Simulation summary

formula & space group & system & observed & functional & resistivity ρ at 300 K [uOhm cm] \\
\hline
PdBaP & No. 187 & - & - & DFT-r2SCAN & 29.9 \\
Ni2LaGe & No. 166 & - & - & DFT-r2SCAN & 18.9 \\
TaScMg & No. 156 & - & - & DFT-r2SCAN & 52.6 \\
PtAu & P4/nmm & 4 + 4 superlattice & Au0.5Pt0.5 (alloy): resistivity = 43.5 μΩ cm (quenched single-phase solid solution, approximate maximum near 50% Au) & DFT-PBEsol & 10.6 \\